Simulation summary

Ru6CuRhAl16 (#12); vdW-DF-C09 (remark: doubtful: it includes the strain energy of another functional's geometry); energy of mixing from Ru3CuAl8 and Ru3RhAl8 in the Immm structure -3.448 meV/atom